According to PBE, a neutral Te antisite on the Pt site (Te_Pt) in trigonal PtSeTe (No. 156) (cell size N_atoms = 27) has a density of states within about 0.4 eV of the Fermi level of 0.350 states/eV per atom.